Simulation summary

## a-In–Ga–Zn–O with cation ratio In:Ga:Zn = 10:1:1, In atom (with a share of the trapped electrons; neighbours O at 2.10, 2.12, 2.20, 2.30 and 2.39 Å; nearest metal In at 3.15 Å; 2.09 Å from the defect) at an O vacancy (charge 0; the missing O was bonded to 3 In; nearest metals In at 1.7 Å, In at 2.1 Å, In at 2.1 Å, In at 3.1 Å and In at 3.6 Å)
DFT-r2SCAN results
remark: a learned potential made the glass
s-electron gain inside the atomic sphere vs. the same atom with no defect: 0.05

## amorphous gallium zinc oxide with an atomic Ga:Zn ratio of 2:1, Ga atom (with a share of the trapped electrons; neighbours O at 1.85, 1.88 and 1.93 Å; nearest metal Ga at 2.64 Å; 1.61 Å from the defect) at an O vacancy (charge 0; the missing O was bonded to 3 Ga; nearest metals Ga at 1.4 Å, Ga at 1.6 Å, Ga at 2.3 Å, Zn at 3.2 Å and Ga at 3.3 Å)
DFT-r2SCAN results
remark: a learned potential made the glass
s-electron gain inside the atomic sphere vs. the same atom with no defect: 0.05

## amorphous InGaZnO4 cooled from the melt at 3 K/ps, In atom (with a share of the trapped electrons; neighbours O at 2.09, 2.11, 2.14 and 2.33 Å; nearest metal Ga at 2.63 Å; 1.98 Å from the defect) at an O vacancy holding one H (charge -1; as H on metal; the missing O was bonded to 2 In, 1 Ga and 1 Zn; nearest metals Zn at 1.7 Å, Ga at 1.7 Å, In at 2.0 Å, In at 2.3 Å and Zn at 3.2 Å)
DFT-r2SCAN results
remark: a learned potential made the glass; it may ionize in a larger cell; metals trap two of the electrons, and in HSE06 such forms are almost never as stable as charge +1
s-electron gain inside the atomic sphere vs. the same atom with no defect: 0.09

## amorphous indium zinc oxide with an atomic In:Zn ratio of 1:3, Zn atom (with a share of the trapped electrons; neighbours O at 1.94, 2.06 and 2.33 Å; nearest metal Zn at 2.44 Å; 2.71 Å from the defect) at interstitial H (charge -1; as a hydroxyl; nearest metals Zn at 2.2 Å, Zn at 2.4 Å, Zn at 2.4 Å, In at 2.6 Å and Zn at 2.7 Å)
DFT-r2SCAN results
remark: a learned potential made the glass; it may ionize in a larger cell; metals trap two of the electrons, and in HSE06 such forms are almost never as stable as charge +1; includes a lasting rearrangement of the glass
s-electron gain inside the atomic sphere vs. the same atom with no defect: 0.07

## a-In–Ga–Zn–O with cation ratio In:Ga:Zn = 1:1:2, Zn atom (with a share of the trapped electrons; neighbours O at 2.01, 2.15 and 2.22 Å; nearest metal Ga at 2.45 Å; 1.81 Å from the defect) at an O vacancy (charge 0; the missing O was bonded to 1 In, 1 Ga and 2 Zn; nearest metals Zn at 1.8 Å, Ga at 2.1 Å, In at 2.5 Å, Zn at 2.6 Å and Zn at 2.9 Å)
DFT-r2SCAN results
remark: a learned potential made the glass
s-electron gain inside the atomic sphere vs. the same atom with no defect: 0.11

## amorphous Ga2O3, Ga atom (with a share of the trapped electrons; neighbours O at 1.89, 1.94 and 1.95 Å; nearest metal Ga at 2.37 Å; 3.26 Å from the defect) at interstitial H (charge -1; as a hydroxyl; nearest metals Ga at 2.4 Å, Ga at 2.7 Å, Ga at 2.8 Å, Ga at 2.9 Å and Ga at 3.1 Å)
DFT-r2SCAN results
remark: a learned potential made the glass; metals trap two of the electrons, and in HSE06 such forms are almost never as stable as charge +1
s-electron gain inside the atomic sphere vs. the same atom with no defect: 0.11

## a-In–Ga–Zn–O with cation ratio In:Ga:Zn = 4:2:3, In atom (with a share of the trapped electrons; neighbours O at 2.06, 2.09 and 2.24 Å; nearest metal Ga at 2.66 Å; 3.84 Å from the defect) at an O vacancy holding one H (charge -1; as H on metal; the missing O was bonded to 2 In and 1 Ga; nearest metals Ga at 1.7 Å, In at 2.1 Å, Zn at 2.7 Å, In at 3.4 Å and Zn at 3.5 Å)
DFT-r2SCAN results
remark: a learned potential made the glass; it may ionize in a larger cell; metals trap two of the electrons, and in HSE06 such forms are almost never as stable as charge +1; includes a lasting rearrangement of the glass
s-electron gain inside the atomic sphere vs. the same atom with no defect: 0.20

## a-In–Ga–Zn–O with cation ratio In:Ga:Zn = 3:1:1, In atom (with a share of the trapped electrons; neighbours O at 2.16, 2.18, 2.18 and 2.59 Å; nearest metal Zn at 3.03 Å; 2.01 Å from the defect) at an O vacancy (charge 0; the missing O was bonded to 2 In and 1 Zn; nearest metals In at 2.0 Å, Zn at 2.1 Å, In at 2.6 Å, In at 2.7 Å and Ga at 3.4 Å)
DFT-r2SCAN results
remark: a learned potential made the glass; it may ionize in a larger cell
s-electron gain inside the atomic sphere vs. the same atom with no defect: 0.17

## amorphous In-Ga oxide (In:Ga = 1:2), In atom (with a share of the trapped electrons; neighbours O at 2.14, 2.24, 2.37, 2.41 and 2.47 Å; nearest metal In at 2.72 Å; 2.52 Å from the defect) at an O vacancy holding one H (charge -1; as H on metal; the missing O was bonded to 2 In and 2 Ga; nearest metals Ga at 1.9 Å, Ga at 2.4 Å, In at 2.5 Å, In at 2.6 Å and In at 2.7 Å)
DFT-r2SCAN results
remark: a learned potential made the glass; metals trap two of the electrons, and in HSE06 such forms are almost never as stable as charge +1
s-electron gain inside the atomic sphere vs. the same atom with no defect: 0.12

## a-In–Ga–Zn–O with cation ratio In:Ga:Zn = 2:1:2, In atom (with a share of the trapped electrons; neighbours O at 2.16, 2.20, 2.25, 2.27 and 2.28 Å; nearest metal Ga at 2.98 Å; 1.94 Å from the defect) at an O vacancy (charge 0; the missing O was bonded to 2 In and 2 Zn; nearest metals Zn at 1.6 Å, Zn at 1.7 Å, In at 1.9 Å, In at 2.6 Å and Ga at 3.4 Å)
DFT-r2SCAN results
remark: a learned potential made the glass
s-electron gain inside the atomic sphere vs. the same atom with no defect: 0.04

## a-In–Ga–Zn–O with cation ratio In:Ga:Zn = 1:1:4, In atom (with a share of the trapped electrons; neighbours O at 2.08, 2.15, 2.24, 2.41 and 2.48 Å; nearest metal Ga at 2.58 Å; 1.77 Å from the defect) at an O vacancy holding one H (charge -1; as H on metal; the missing O was bonded to 1 In and 3 Zn; nearest metals Ga at 1.5 Å, In at 1.8 Å, Zn at 2.5 Å, Zn at 2.6 Å and Zn at 3.3 Å)
DFT-r2SCAN results
remark: a learned potential made the glass; metals trap two of the electrons, and in HSE06 such forms are almost never as stable as charge +1
s-electron gain inside the atomic sphere vs. the same atom with no defect: 0.09

## a-In–Ga–Zn–O with cation ratio In:Ga:Zn = 5:1:3, In atom (with a share of the trapped electrons; neighbours O at 2.10, 2.23 and 2.26 Å; nearest metal Zn at 2.55 Å; 2.17 Å from the defect) at an O vacancy holding one H (charge -1; as H on metal; the missing O was bonded to 2 In, 1 Ga and 1 Zn; nearest metals Ga at 2.0 Å, In at 2.2 Å, In at 2.2 Å, Zn at 2.3 Å and In at 3.4 Å)
DFT-r2SCAN results
remark: a learned potential made the glass; it may ionize in a larger cell; metals trap two of the electrons, and in HSE06 such forms are almost never as stable as charge +1
s-electron gain inside the atomic sphere vs. the same atom with no defect: 0.29

## amorphous Ga-Zn oxide (Ga:Zn = 1:1), Ga atom (with a share of the trapped electrons; neighbours O at 1.89, 2.01 and 2.05 Å; nearest metal Zn at 2.41 Å; 2.92 Å from the defect) at interstitial H (charge -1; as a hydroxyl; nearest metals Ga at 2.4 Å, Zn at 2.4 Å, Ga at 2.7 Å, Ga at 2.8 Å and Ga at 2.8 Å)
DFT-r2SCAN results
remark: a learned potential made the glass; metals trap two of the electrons, and in HSE06 such forms are almost never as stable as charge +1; includes a lasting rearrangement of the glass
s-electron gain inside the atomic sphere vs. the same atom with no defect: 0.16

## amorphous In-Ga oxide (In:Ga = 1:1), Ga atom (with a share of the trapped electrons; neighbours O at 1.84 and 1.86 Å; nearest metal In at 2.76 Å; 2.09 Å from the defect) at an O vacancy holding one H (charge -1; as H on metal; the missing O was bonded to 1 In and 2 Ga; nearest metals Ga at 1.9 Å, Ga at 2.1 Å, In at 2.2 Å, In at 3.5 Å and Ga at 3.7 Å)
DFT-r2SCAN results
remark: a learned potential made the glass; metals trap two of the electrons, and in HSE06 such forms are almost never as stable as charge +1
s-electron gain inside the atomic sphere vs. the same atom with no defect: 0.22

## amorphous indium gallium oxide with an atomic In:Ga ratio of 1:5, Ga atom (with a share of the trapped electrons; neighbours O at 1.86, 1.88 and 1.89 Å; nearest metal Ga at 2.56 Å; 1.65 Å from the defect) at an O vacancy (charge 0; the missing O was bonded to 4 Ga; nearest metals Ga at 1.3 Å, Ga at 1.6 Å, Ga at 2.3 Å, Ga at 2.3 Å and Ga at 3.4 Å)
DFT-r2SCAN results
remark: a learned potential made the glass
s-electron gain inside the atomic sphere vs. the same atom with no defect: 0.07

## amorphous indium zinc oxide with an atomic In:Zn ratio of 2:1, In atom (with a share of the trapped electrons; neighbours O at 2.14, 2.23, 2.23, 2.26 and 2.48 Å; nearest metal Zn at 3.07 Å; 3.73 Å from the defect) at interstitial H (charge -1; as a hydroxyl; nearest metals Zn at 2.6 Å, In at 2.7 Å, In at 2.8 Å, Zn at 2.9 Å and In at 3.1 Å)
DFT-r2SCAN results
remark: a learned potential made the glass; it may ionize in a larger cell; metals trap two of the electrons, and in HSE06 such forms are almost never as stable as charge +1
s-electron gain inside the atomic sphere vs. the same atom with no defect: 0.05